DFT results

At the a photodiode's simulation (drift-diffusion, with HSE06's gap and AMSET on r2SCAN's bands) level, ordered Mg0.5Cd0.5SnP2 in #82 (wavelength: 470, thickness: 500, diameter: 20, bias: 1.2, gap: HSE06, bands: semilocal) shows a quantum efficiency η at λ = 470 nm of 100 % and a photodiode saturation current density of 9762.3 A/cm².